DFT results

| formula | space group | case | measured | theory | result |
|---|---|---|---|---|---|
| BN | P63mc | temperature: 300, grain: 20 | BN (hexagonal (α-BN), P63/mmc): thermal conductivity 2.9 W/(m K) (along c) | HSE | κ<sub>L</sub> along c at 300 K (HSE06, phonon BTE) 147.25 W m⁻¹ K⁻¹ |
| GeV<sub>3</sub>O<sub>9</sub> | Cc | - | - | r2SCAN+U | computed E<sub>P</sub> at the smallest direct gap 0.21 eV; computed offset of the absorption edge above E<sub>g</sub> 0.12 eV; birefringence Δn at 589 nm 0.160; refractive index at a wavelength of 589 nm 2.00 |
| monoclinic FePO<sub>4</sub> | - | - | - | HSE | mean free path above which phonons carry half of the heat at 300 K (Boltzmann transport, HSE06) 16.4 nm; proportion of heat-carrying phonon scattering due to 4-phonon interactions at 300 K (Peierls-Boltzmann equation, HSE06 hybrid functional) 26.8 % |
| Cs<sub>2</sub>GeCl<sub>3</sub>F | Pnma | (0 1 1) facet | - | r²SCAN | surface energy 0.14 J m⁻² |